Calculated properties

(11-20)-oriented InCuAg2 surface (No. 156), 6.0 Å thick layer; r2SCAN meta-GGA (remark: doubtful: it includes the strain energy of another functional's geometry); surface energy: 0.7 J/m²
GeSi7 (No. 146), Si_Ge (q = 0), Ge-rich limit, 32-atom supercell; PET-OMAD-S (machine-learned potential); formation energy: -0.2 eV
CdNaSb (No. 62), Ga_Cd, on 1 of 8 sublattice sites; r2SCAN meta-GGA; substitution energy: 0.7 eV
WMoO6 (Pm), sheet, 1 layer; vdW-DF (remark: doubtful); electron affinity: 7.0 eV
(11-20)-oriented NiLiOS surface (No. 160), 9.1 Å thick layer; PBE+U; work function: 4.7 eV
MoNiSi (F-43m), As substituting for Si, 1 in 8; DFT (PBE); density of states within about 0.4 eV of the Fermi level: 0.989 states/eV per atom; spin polarisation near the Fermi level: 14.91 %; net spin moment of the cell: 12.97 μB; largest spin moment on one atom: 1.217 μB
MoW (No. 25); r²SCAN+SOC; density of states within about 0.4 eV of the Fermi level: 0.481 states/eV per atom
Ru3AlZr2 (No. 164); DFT (PBEsol); Drude plasma energy (along c): 4.866 eV; resistivity times mean free path, ρλ (mean over directions): 16.27 10⁻¹⁶ Ω m²; resistivity times mean free path, ρλ (in the basal plane): 19.61 10⁻¹⁶ Ω m²; resistivity times mean free path, ρλ (along c): 12.14 10⁻¹⁶ Ω m²; Poisson's ratio (Hill average): 0.304; longitudinal speed of sound in a polycrystal: 6.047 km/s